Calculated properties

compound & space group & system & theory & remark & Ir-rich equilibrium activation enthalpy of diffusion via V_Ir, with its most stable site as the zero of energy [eV] & equilibrium activation energy for diffusion by the Ir vacancy mechanism, relative to its most stable site (O-rich limit) [eV] \\
\hline
IrO2 & P42/mnm & dissolved Sc, rich limits set by the pure elements or spontaneous vacancies, ignoring other compounds & RPBE on r²SCAN geometries & the same calculation in r2SCAN missed its lab check & 6.20 & 4.38 \\